formula, space group, functional, centroid of the occupied As 4p PDOS (E_F = 0) [eV], tellurium 5s occupation number per atom, centroid of the occupied Te 5s PDOS (E_F = 0) [eV], tellurium 5p occupation number per atom, centroid of the occupied Te 5p PDOS (E_F = 0) [eV]
Y4SiAsTe2, P2/m, r2SCAN+rVV10, -3.13, 1.6, -12.31, 4.6, -3.94